{"compound": "the reaction SiHCl3* → SiHCl2* + Cl* on Co/Si-terminated CoSi(100) precovered with 4.3 PF3 per nm²", "system": "1.17 nm² cell", "method": "r2SCAN+rVV10//rev-vdW-DF2", "remark": "the same calculation in rev-vdW-DF2 missed its lab check on clean surfaces' barriers; the saddle has no imaginary mode on a rigid slab; an earlier saddle may be higher; the slab's lower magnetic state isn't used", "reverse activation barrier from the separately adsorbed products [eV]": 1.84, "TS energy vs. gas-phase reactant [eV]": 0.48}
{"compound": "the reaction Mo(PF3)6* → Mo(PF3)5* + PF3* on Mo(110) precovered with 6.8 O per nm²", "system": "1.75 nm² cell", "method": "optB88-vdW//rev-vdW-DF2", "remark": "the same calculation in rev-vdW-DF2 missed its lab check on clean surfaces' barriers; a bond is so stretched that an adsorbate may be little more than its pieces", "reverse activation barrier from the separately adsorbed products [eV]": 1.89}
{"compound": "the reaction Ir(cyclo[CCH2CH2CHCHCH2CH2CH])* → Ir* + cyclo[CCH2CH2CHCHCH2CH2CH]* on Ir(111) precovered with 3.9 N per nm²", "system": "1.03 nm² cell", "method": "r2SCAN+rVV10//rev-vdW-DF2", "remark": "the same calculation in rev-vdW-DF2 missed its lab check on clean surfaces' barriers; the layer rearranges into a higher form than its reference, and a lower one may exist; a lower path may have been missed; DFT didn't follow the whole path; the saddle is mainly another motion than the bond's breaking", "reverse activation barrier from the separately adsorbed products [eV]": 1.51}
{"compound": "the reaction CH4* → CH3* + H* on Al/Sc-terminated Al3Sc(111) precovered with 8.6 CH3 per nm²", "system": "1.16 nm² cell", "method": "RPBE//rev-vdW-DF2", "reverse activation barrier from the separately adsorbed products [eV]": 1.07, "TS energy vs. gas-phase reactant [eV]": 2.56, "E_TS(covered) − E_TS(clean), both relative to the gas phase [eV]": 0.90}
{"compound": "reaction Al(hfac)* → Al* + hfac* on Al-terminated θ-CuAl2(001) precovered with 8.2 F per nm²", "system": "1.83 nm² cell, hfac: hexafluoroacetylacetonate", "method": "optB88-vdW//rev-vdW-DF2", "remark": "the same calculation in rev-vdW-DF2 missed its lab check on clean surfaces' barriers; the surface itself rearranges; the layer rearranges into a lower form than its reference; an adsorbed state may be short-lived; the barrier may be too high, as the path starts above the reactants' lowest state; the layer rearranges into a higher form than its reference, and a lower one may exist; may include a further rebuilding of the surface", "reverse activation barrier from the separately adsorbed products [eV]": 1.41}
{"compound": "reaction HF* → F* + H* on Si-terminated PtSi(011) (axes b < a < c) precovered with 5.7 F per nm²", "system": "in-plane cell area 1.58 nm²", "method": "rev-vdW-DF2", "remark": "this method missed its lab check on clean surfaces' barriers; the surface itself rearranges; the layer rearranges into a lower form than its reference; an adsorbed state may be short-lived; counts from the reactant's rearranged layer; the top may be too high, as its layer is in a higher form than the reactant's", "reverse activation barrier from the separately adsorbed products [eV]": 1.56}
{"compound": "reaction AlH(CH3)2* → Al(CH3)2* + H* on Al-terminated RuAl(100) precovered with 6.5 CH3 per nm²", "system": "in-plane cell area 1.07 nm²", "method": "optB88-vdW//rev-vdW-DF2", "remark": "the same calculation in rev-vdW-DF2 missed its lab check on clean surfaces' barriers; the layer rearranges into a higher form than its reference, and a lower one may exist; an adsorbed state may be short-lived; the barrier may be too high, as the path starts above the reactants' lowest state", "reverse activation barrier from the separately adsorbed products [eV]": 0.96}
{"compound": "surface reaction *HF → *F + *H on the Ru(0001) surface already carrying 11.8 fluorine atoms per nm²", "system": "in-plane cell area 1.02 nm²", "method": "RPBE//rev-vdW-DF2", "reverse activation barrier from the separately adsorbed products [eV]": 0.69, "TS energy vs. gas-phase reactant [eV]": 1.61}
{"compound": "NbSi2(10-12) surface reaction CHC* → C2* + H* (Si-terminated slab, 11.7 at./nm² of preadsorbed Si)", "system": "in-plane cell area 1.53 nm²", "method": "rev-vdW-DF2", "remark": "this method missed its lab check on clean surfaces' barriers; the surface itself rearranges; the layer rearranges into a lower form than its reference; the layer has a lower arrangement that the search missed; the barrier may be too high, as the path starts above the reactants' lowest state; a lower path, on which other bonds change too, may exist", "reverse activation barrier from the separately adsorbed products [eV]": 1.62}
{"compound": "CH3* dissociating into CH2* and H* on Ni/Si-terminated NiSi (111) precovered with 5.2 CH3 per square nanometre", "system": "in-plane cell area 1.16 nm²", "method": "r2SCAN+rVV10//rev-vdW-DF2", "remark": "the same calculation in rev-vdW-DF2 missed its lab check on clean surfaces' barriers; the layer rearranges into a higher form than its reference, and a lower one may exist", "reverse activation barrier from the separately adsorbed products [eV]": 0.51}
{"compound": "surface step SiH3N(CH3)2* → N(CH3)2* + SiH3* on Si-terminated C54-TiSi2(111) with a preadsorbed Si coverage of 8.8 nm⁻²", "system": "in-plane cell area 1.36 nm²", "method": "RPBE//rev-vdW-DF2", "reverse activation barrier from the separately adsorbed products [eV]": 1.15, "TS energy vs. gas-phase reactant [eV]": 0.84}
{"compound": "SiH2Cl2* → SiHCl2* + H* on a RuSi(110) slab (CsCl type, Ru/Si-terminated) with a preadsorbed Si coverage of 14.4 nm⁻²", "system": "in-plane cell area 0.97 nm²", "method": "optB88-vdW//rev-vdW-DF2", "remark": "the same calculation in rev-vdW-DF2 missed its lab check on clean surfaces' barriers; the surface itself rearranges", "reverse activation barrier from the separately adsorbed products [eV]": 1.36}
{"compound": "TaF* dissociation to Ta* + F* on Si-terminated TaSi2(10-12) at a preadsorbed Cl density of 3.9 nm⁻²", "system": "in-plane cell area 1.53 nm²", "method": "RPBE//rev-vdW-DF2", "remark": "an adsorbed state may be short-lived", "reverse activation barrier from the separately adsorbed products [eV]": 0.06}